1. ordered Hg0.2Zn0.8S0.8Se0.2 (space group Imm2): PBEsol+D3(BJ) conduction-band effective mass 0.13 m_0
2. BaPbO2 (space group Pmc21): HSE06+D3 (remark: doubtful) conduction-band effective mass 0.54 m_0
3. HgIn2PbI3Cl (space group Cm): PBEsol conduction-band effective mass 0.29 m_0
4. Cs2MgI4 (space group I4/mmm): PBEsol conduction-band effective mass 0.43 m_0
5. Mg2Al2S2Se3 (space group P-3m1): r2SCAN+rVV10 conduction-band effective mass 0.39 m_0
6. Na2PdH6 (space group Fm-3m): HSE12s conduction-band effective mass 0.42 m_0
7. Ba2Cd2Se3SO16 (space group P1): PBEsol conduction-band effective mass 0.51 m_0
8. ordered SnPtS0.5Se3.5 (space group Cm): TASK conduction-band effective mass 0.54 m_0
9. SrCaSO (space group I41md): r²SCAN conduction-band effective mass 0.49 m_0
10. PbMn2Br6 (space group C2/m), freestanding sheet, 2 monolayers: rVV10 (remark: doubtful: the k-points may have missed a band edge, or a crossing of bands) conduction-band effective mass 1.74 m_0
11. Ge3SeTe2 (space group P3m1): LAK conduction-band effective mass 0.20 m_0
12. Bi3PS3 (space group P21/m): r²SCAN conduction-band effective mass 0.11 m_0
13. Ba3SrN2FBr (space group Pm): PBEsol (remark: doubtful) conduction-band effective mass 0.65 m_0
14. NaGaSe2 (space group I-42d): WC conduction-band effective mass 0.20 m_0
15. ordered Sn0.5Ge0.5Se0.625Te0.375 (space group Pm): r2SCAN-L conduction-band effective mass 0.25 m_0
16. Pb4SnTe5 (space group I4/mmm): GAM conduction-band effective mass 0.15 m_0
17. RbLiGeF6 (space group P312): r²SCAN conduction-band effective mass 0.66 m_0
18. ordered PbSnSe1.5Te0.5 (space group Amm2): HISS conduction-band effective mass 0.21 m_0
19. Ba2MgB2S6 (space group C2/m): PBEsol conduction-band effective mass 0.65 m_0
20. La2YScO6 (space group P-6m2): r²SCAN conduction-band effective mass 0.56 m_0
21. S (space group C2/c): r2SCAN+D3(BJ) conduction-band effective mass 0.46 m_0
22. FrLiPo (space group P4/nmm): r2SCAN+SOC conduction-band effective mass 0.14 m_0
23. VNICl3 (space group P-1): rev-vdW-DF2 (remark: doubtful) conduction-band effective mass 7.64 m_0
24. GaAl2PSb2 (space group Cm): PBEsol conduction-band effective mass 0.23 m_0
25. AgCuIn2Te4 (space group I-42m): r²SCAN (remark: doubtful: the gap is so narrow that the bands may be inverted) conduction-band effective mass 0.03 m_0
26. WMo2S4Te2 (space group Cm): HISS+SOC conduction-band effective mass 0.51 m_0
27. CsRbSnBr6 (space group F-43m): LDA conduction-band effective mass 0.24 m_0
28. Ca5Bi2O2 (space group P4/mmm): LDA conduction-band effective mass 0.14 m_0
29. ordered In0.75Ga0.25Se0.75S0.25 (space group Pm), freestanding sheet, 2 monolayers: HSE06+D3(BJ) conduction-band effective mass 0.17 m_0
30. Ir2As2TeSe (space group P21): r²SCAN (remark: doubtful) conduction-band effective mass 0.35 m_0
31. KSr2BiO5 (space group Immm): r2SCAN+D4 conduction-band effective mass 0.58 m_0
32. SnZrBr6 (space group C2/m), freestanding sheet, 2 monolayers: r2SCAN+D3(BJ) (remark: doubtful) conduction-band effective mass 0.78 m_0